crystal	system	method	remark	log10 of the uptake rate ratio of Cu(111) to SiO$_{2}$ at 150 °C	log10 of the uptake rate ratio of Cu(111) to SiO$_{2}$ at 250 °C	log10 of the uptake rate ratio of Cu(111) to SiO$_{2}$ at 350 °C
bare Cu(111) versus amorphous SiO2 with 4.1 OH per nm²	initial uptake of (cyclopentadienyl)tris(dimethylamido)hafnium after the inhibitor 3-hexyne (100 Pa; a layer with a one-molecule gap in each cell wherever it stays), precursor at 10 Pa	transition-state theory on rev-vdW-DF2//r2SCAN+rVV10 (no better than guessing on published processes)	this method missed its lab check on sticking probabilities; first steps on ideal surfaces, not a film's selectivity; one patch of a glass that a learned potential made; the slab has a lower form; this approach missed its lab check on selectivity; uptake on Cu(111) is rough	-1.6	-8.5	-3.1